{"compound": "Ag2ZnGeSe3Te", "space_group": "Cm, no. 8", "method": "r²SCAN", "mean distance from the Zn site to its 4 nearest neighbours [Å]": 2.539}
{"compound": "MgZn3Hg2Te6", "space_group": "C2, no. 5", "method": "HSE06", "mean distance from the Zn site to its 4 nearest neighbours [Å]": 2.676}
{"compound": "ZnBr3", "space_group": "C2, no. 5", "method": "PBEsol", "mean distance from the Zn site to its 4 nearest neighbours [Å]": 2.411}
{"compound": "Ag2ZnSiSe2Te2", "space_group": "C2, no. 5", "method": "HSE06", "mean distance from the Zn site to its 4 nearest neighbours [Å]": 2.609}
{"compound": "Mg2Zn5S5Se2", "space_group": "Cm", "method": "r²SCAN", "mean distance from the Zn site to its 4 nearest neighbours [Å]": 2.383}